Computed values

Antimony at the iridium position in Al3 Ir1 (P63/mmc, No. 194) (Sb doping level: 25%) was studied in EV93, where its mean density of states in a window of roughly ±0.4 eV centred on EF equals 0.263 states/eV per atom.
Within LDA, a (100)-oriented film of Cu1 O6 Rh1 Sr2 (thickness ≈ 10 Å) is found to have a calculated VBM–CBM gap of 0.00 eV.
Within HISS, the (010) Co5 Ga6 Ni1 surface (Cmmm, No. 65) (slab thickness = 12.0 Å) is found to have a net magnetization of 0.65 μ_B/atom.
Within HSE06+D3(BJ), a nanosheet of Pt1 S5 Se5 Sn4 (Cm, No. 8) (1L) is found to have a calculated VBM–CBM gap of 1.80 eV.
Within AM05, As2 S2 Se2 Sr1 (P1, No. 1) (remark: doubtful) is found to have a mh* (harmonic average over directions) of 1.137 m₀.
the (110) Br4 Cl2 Ru1 Tl2 surface (C2/m, No. 12) (slab thickness = 11.3 Å) was studied in PBEsol, where its specific surface energy equals 0.06 J m-2.
A neutral Al-on-Mo antisite in TiMoAl6 (P4/mmm) (32-atom cell, from the pure elements) was studied in HSE06 (remark: doubtful: it includes the strain energy of another functional's geometry), where its formation enthalpy equals 2.36 eV.
Within MACE-MPA-0 (machine-learned potential), cadmium at the magnesium position (14-fold site) in Al1 Mg4 Sc5 (P4/mmm, No. 123) (substituted fraction x = 1/16) is found to have a ΔE_sub of -0.52 eV.
Within HISS, Ni substituting for Co in V6RhCo (Pm-3) (1 in 4) is found to have a mean density of states in a window of roughly ±0.4 eV centred on EF of 0.470 states/eV per atom.
Within HSE06, PdCuIn4 (I422) (remark: doubtful) is found to have a mean density of states in a window of roughly ±0.2 eV centred on EF of 0.328 states/eV per atom.
Within optB88-vdW, a neutral potassium monovacancy (site 2 of 2) in I4 K2 Na1 Tl1 (P2/m, No. 10) (pure-element reservoirs, 32-atom supercell) (remark: doubtful: it includes the strain energy of another functional's geometry) is found to have a formation enthalpy of 4.39 eV.
Within r2SCAN, the (110) surface of YMoN3 (P21/m) (11.9 Å film) is found to have a valence band maximum below the vacuum level of 5.62 eV.
ordered Cs0.5K0.5LiCdO2 (Cm, No. 8) was studied in BLYP, where its me* equals 0.36 m₀.
Within r2SCAN, La9 Mg1 Sn2 (P4/mmm, No. 123) is found to have a unit-cell edge length a of 5.080 Å and a lattice parameter c of 15.14 Å.
Within DSH, germanium at the carbon position in monoclinic BaCO3 (P21/m, No. 11) (substituted fraction x = 1/8) is found to have a calculated width of the largest electronic gap close to EF of 7.374 eV and a calculated gap between the highest occupied and lowest unoccupied levels of 7.374 eV.
The (100) surface of Ga2O3 (Pbcn) (7.4 Å film) was studied in r²SCAN+D3(BJ), where its valence band maximum below the vacuum level equals 6.76 eV.
Ag1 Al1 Pd5 (P1, No. 1) was studied in PBEsol, where its volume per atom equals 14.7 Å^3/atom.
Within HSE06, a neutral scandium monovacancy in Mg1 Ni1 Sc1 (P4/mmm, No. 123) (pure-element reservoirs, 24-atom supercell) (remark: doubtful: it includes the strain energy of another functional's geometry) is found to have a formation enthalpy of 2.38 eV.
baryte (BaSO4) was studied in OFR2 (remark: doubtful: it includes the strain energy of another functional's geometry), where its heat of formation equals -2.28 eV/atom. Measurements on it find a formation enthalpy of -2.531 eV/atom (298.15 K).
Within LDA, bismuth at the aluminum position (site 1 of 2) in D022 TaAl3 (I4/mmm, No. 139) (substituted fraction x = 1/27) is found to have a mean density of states in a window of roughly ±0.4 eV centred on EF of 0.286 states/eV per atom.
Within MACE-MPA-0 (machine-learned potential), the (010) Al4 Ca2 Cu1 Pd1 surface (Amm2, No. 38) (slab thickness = 8.3 Å) is found to have a specific surface energy of 1.05 J m-2.
A (111)-oriented film of B1 Co6 Hf2 (~9 Å thick, indexed on the ordered crystal's axes, outermost Co replaced by Fe) was studied in r2SCAN, where its mean density of states in a window of roughly ±0.2 eV centred on EF equals 0.648 states/eV per atom, its spin polarisation in the vicinity of the Fermi level equals -68.58 % and its maximum site-projected spin moment equals 2.586 μ_B.
Within r2SCAN, the (11-20) surface of Cd3HgZnS5 (R3m) (8.1 Å film) is found to have a specific surface energy of 0.38 J m-2.
Within HSE06, Ni7 Pd2 Rh1 (C2, No. 5) (remark: doubtful: the cells may be in different spin or electronic states, so their differences needn't come from the stated change) is found to have an excess enthalpy over a mechanical mixture of Immm Rh4Pd and Immm Ni4Pd of -45.67 meV atom⁻¹.